Computed values

RPBE predicts that O diffusion in bulk fcc Ir (remark: the same calculation in r2SCAN missed its lab check) has a migration barrier of interstitial O of 2.21 eV.